DFT results

RPBE gives a (0001)-oriented Ti₂Ta₂C₃ surface (R3̄m) (slab: large) an adsorption energy of O by RPBE of -2.178 eV.